Computed values

Q: What does r²SCAN give for SrPd2Al in Pmmn?
A: The magnetization M is 0.00 Bohr magnetons per atom.

Task: estimate the r²SCAN result for hexagonal TiP in P63/mmc.
Answer: magnetization M 0.00 Bohr magnetons per atom

Q: What does r²SCAN give for tetragonal Y4ThN5 in I4/m?
A: The magnetization M is 0.00 Bohr magnetons per atom.

Q: What does r²SCAN give for orthorhombic Hg3TeSe2 in Imm2?
A: The magnetization M is 0.00 Bohr magnetons per atom.

Task: estimate the r²SCAN result for CaZnOS in P63mc.
Answer: magnetization M 0.00 Bohr magnetons per atom

Task: estimate the r²SCAN result for orthorhombic Ca7PbPt24O48 in Cmmm.
Answer: magnetization M 0.00 Bohr magnetons per atom

Task: estimate the r²SCAN+rVV10 result for hexagonal PbW17Se36 in P-6m2 (remark: the magnetic order is undecided).
Answer: magnetization M 0.04 Bohr magnetons per atom

Q: What does r²SCAN give for Ca3Pd6Bi5 in Immm?
A: The magnetization M is 0.00 Bohr magnetons per atom.

Q: What does r²SCAN+rVV10 give for monoclinic LaAg(CO3)2 in C2/c?
A: The magnetization M is 0.00 Bohr magnetons per atom.

Task: estimate the HSE06+D3 result for Pb2Bi2Te5 in P-3m1.
Answer: magnetization M 0.00 Bohr magnetons per atom

Task: estimate the r²SCAN result for tetragonal ZrTiAg in P4/nmm.
Answer: magnetization M 0.00 Bohr magnetons per atom

Q: What does HSE give for cubic In3Al5O12 in Ia-3d?
A: The magnetization M is 0.00 Bohr magnetons per atom.